Computed values

| Crystal | Space group | System | Functional | Remark | Result |
|---|---|---|---|---|---|
| Zr3Ti3GaBi2 | P-62m | +0.8% biaxial strain in the (0001) plane | vdW-DF3-opt2 | - | density of states within about 0.2 eV of the Fermi level 0.384 states/eV per atom |
| monoclinic SrTaO2 | C2/m | on the lattice of CaTaO2 | PBEsol | doubtful: it relaxed to a cell whose proportions differ from the given one's by over 8% | density of states within about 0.2 eV of the Fermi level 0.383 states/eV per atom; mean Fermi velocity 6.572 10⁵ m/s |
| tetragonal uranium nitride chloride (UNCl) | P4/nmm | +2% uniaxial strain along [001] | r2SCAN | doubtful | density of states within about 0.2 eV of the Fermi level 0.503 states/eV per atom; spin polarisation near the Fermi level 100 % |
| orthorhombic Sc2IrCoGa4 | Amm2 | +2% biaxial strain in the (001) plane, other dimensions held | SCAN+rVV10 | - | density of states within about 0.2 eV of the Fermi level 0.620 states/eV per atom |
| Sb2B2PAs3 | Cm | - | PBEsol | - | density of states within about 0.2 eV of the Fermi level 0.196 states/eV per atom |
| rhombohedral Nb3CrC3 | R3m | -0.75% biaxial strain in the (0001) plane | r2SCAN | - | density of states within about 0.2 eV of the Fermi level 0.266 states/eV per atom; energy relative to the unstrained cell 2.502 meV/atom; mean in-plane stress, positive in tension -4.539 GPa |
| monoclinic Ta4InGa | C2/m | +2% biaxial strain in the (001) plane, other dimensions held | r2SCAN | - | density of states within about 0.2 eV of the Fermi level 0.831 states/eV per atom; energy relative to the unstrained cell 15.58 meV/atom; mean in-plane stress, positive in tension 6.546 GPa |
| TaV5Rh2 | P-4m2 | +2% biaxial strain in the (001) plane, other dimensions held | HSE06 | doubtful: the average over energy may be far from the value at the Fermi level itself, and can even change the other way | density of states within about 0.2 eV of the Fermi level 0.309 states/eV per atom |
| tetragonal La2Ir3InSi4 | P-4m2 | at 1.5 GPa | LDA | doubtful | density of states within about 0.2 eV of the Fermi level 0.635 states/eV per atom |
| hexagonal CaPdP | P63/mmc | -1% biaxial strain in the (10-10) plane | vdW-DF-C09 | - | density of states within about 0.2 eV of the Fermi level 0.627 states/eV per atom |
| TiVO3 | Pm-3m | - | HSE06 | not the ground state | density of states within about 0.2 eV of the Fermi level 0.166 states/eV per atom; spin polarisation near the Fermi level 99.98 %; largest spin moment on one atom 1.685 μB |
| orthorhombic Zr2MnRh | Cmmm | - | BEEF-vdW | - | density of states within about 0.2 eV of the Fermi level 0.430 states/eV per atom |